DFT results

Formula & Symmetry & System & Theory & Remark & Result \\
\hline
indium aluminum nitride (In3AlN4) & Cm & magnesium at the indium position, Wyckoff 2a, (x, y, z) = (0, 0, 0), μi fixed by the compound's decomposition products & r²SCAN with HSE06 band edges & further charges may be stable & formation energy (charge 0, Fermi level at VBM) 1.65 eV; formation energy (charge -1, Fermi level at VBM) 1.81 eV \\
barium arsenide (Ba2As) & I4/mmm & (001) face, Ba-terminated, with As beneath & r²SCAN+rVV10 & - & direction-averaged surface stress (tensile positive) 1.0 N/m \\
Ca5Si2N6 & C2/m & Fe on Ca's site, site 4i at 0.09 0 0.71, in the growth that favours it most & r²SCAN with HSE06 band edges & - & formation energy (EF = Eg/2) 1.55 eV \\
Y2MoO3(SeO3)3 & P-1 & native oxygen interstitial & r²SCAN with HSE06 band edges & further charges may be stable & full width at half maximum of the emission band at 300 K for electron capture at charge +1 0.78 eV \\